Computed values

Q: What does r2SCAN give for triclinic Ag14Sb12O37 [P1, no. 1]?
A: The elastic shear modulus is 37 GPa and the Young modulus is 98 GPa.

Task: estimate the r2SCAN result for rhombohedral Sr7Nb2O12 [R32, no. 155].
Answer: density 5.05 g/cm³, ΔE vs. competing phases 10 meV atom⁻¹ and cohesive energy (E_coh) 5.94 eV atom⁻¹

Task: estimate the HSE06 result for In4GaAl3P8 [P1].
Answer: calculated min. direct gap 2.36 eV

Q: What does r2SCAN+U+rVV10 give for the (1 5 1) face of orthorhombic Cu2O [Cccm, no. 66] (remark: perhaps lowered by a distortion)?
A: The γ_surf is 1.11 J/m2.

Q: What does HSE06 give for CsGaS2-mC16?
A: The calculated VBM–CBM gap is 4.23 eV.

Q: What does HSE06 give for trigonal Ca2La2Mn2O9 [P321, no. 150]?
A: The calculated VBM–CBM gap is 4.19 eV.

Q: What does r2SCAN give for the (110) surface of TlAg2Zn2(AsO4)3 [I41/acd]?
A: The γ_surf is 0.95 J/m2.

Task: estimate the r2SCAN result for hexagonal CuAs [P63/mmc, no. 194].
Answer: K0 113 GPa

Q: What does HSE06 give for orthorhombic Mg3(AsO4)2 [Cmce, no. 64]?
A: The calculated VBM–CBM gap is 5.13 eV.

Task: estimate the r2SCAN result for monoclinic Y2Sn(CN2)4 [P21/m, no. 11].
Answer: enthalpy of formation -0.64 eV atom⁻¹

Q: What does r2SCAN give for orthorhombic Ba2CdHfO5 [Ima2, no. 46]?
A: The volume per atom is 16.7 Å^3/atom.

Q: What does HSE06 give for monoclinic Ni8OSe15 [Cm, no. 8]?
A: The calculated VBM–CBM gap is 0.00 eV.

Q: What does r2SCAN give for rhombohedral Gd2O3 [R-3m, no. 166]?
A: The net magnetic moment μ is 0.00 μB/atom.

Task: estimate the PBEsol result for tetragonal Y2MgRh2 [P4/mbm, no. 127].
Answer: density 6.60 g/cm³, ΔE vs. competing phases 56 meV atom⁻¹ and density of states at the Fermi level 0.58 per eV per atom

Q: What does r2SCAN give for the (1 0 0) face of cubic Sc6Pd16Ge7 [Fm-3m, no. 225]?
A: The γ_surf is 1.47 J/m2.

Q: What does r2SCAN give for orthorhombic Al2Si2O7 [Aea2, no. 41]?
A: The net magnetic moment μ is 0.00 μB/atom.